GeHf2SiTa2 [P4mm, no. 99]
functional: PET-MAD-S 1.6 (machine-learned potential)
volume: 17.5 Å³ per atom